{"compound": "Cs3KSc4Te8", "space_group": "Imm2", "method": "GGA-PBEsol", "remark": "doubtful", "m_e* [m_e]": 0.56}